Simulation summary

Task: estimate the PET-OMat-S (machine-learned potential) result for Mg-site Nb in zincblende magnesium selenide (space group F-43m) (1 out of 27).
Answer: substitutional energy 3.4 eV

Task: estimate the HSE06 result for Cs-site K in Cs2Sb2Al2O7 (space group P-3m1) (1 out of 6) (remark: doubtful: it includes the strain energy of another functional's geometry).
Answer: substitutional energy 0.0 eV

Q: What does vdW-DF3-opt2 give for Rh-site Ag in AuRhV3 (space group I4mm) (1 out of 5) (remark: doubtful: it includes the strain energy of another functional's geometry)?
A: The substitutional energy is 1.2 eV.

Q: What does r2SCAN give for Cl-site Se (site 2 of 2) in rubidium chloride (RbCl) (space group R3m) (1 out of 14)?
A: The substitutional energy is 3.3 eV.

Q: What does r2SCAN give for Ag-site Zn (site 3 of 4) in InCu3Ag2 (space group P3m1) (1 out of 16) (remark: doubtful: it relaxed to a cell whose proportions differ from the given one's by over 8%)?
A: The substitutional energy is -0.5 eV.

Task: estimate the mBEEF result for Pb substituting for Ti in Ti2NAs (space group P63/mmc) (1 in 16) (remark: doubtful: it includes the strain energy of another functional's geometry).
Answer: substitutional energy 6.9 eV

Q: What does HSE06 give for Al substituting for Ge (site 2 of 7) in Ge7SSe3Te3 (space group Cm) (1 in 28) (remark: doubtful: it includes the strain energy of another functional's geometry)?
A: The substitutional energy is -0.2 eV.

Task: estimate the r2SCAN result for Ta-site Re in tantalum tetratelluride (TaTe4) (space group C2/c) (1 out of 6) (remark: doubtful).
Answer: substitutional energy 2.0 eV

Q: What does HSE06 give for Sn-site Ga (site 2 of 3) in ordered Sn0.1875Si0.8125 (space group Pm) (1 out of 6) (remark: doubtful: it includes the strain energy of another functional's geometry)?
A: The substitutional energy is -0.1 eV.

Q: What does PBEsol give for Se-site Cl (site 1 of 2) in Zn2Hg2SeTe3 (space group Pm) (1 out of 4) (remark: doubtful)?
A: The substitutional energy is 0.1 eV.

Task: estimate the PET-OMat-S (machine-learned potential) result for Mn substituting for Ti (next to 1 Al, 12 Fe and 3 Ti) in Ti3Fe8Al (space group P3m1) (1 in 9).
Answer: substitutional energy 1.2 eV

Q: What does r2SCAN give for In-site Ge (6-fold site) in In4CdMgO8 (space group C2/m) (1 out of 8)?
A: The substitutional energy is 0.9 eV.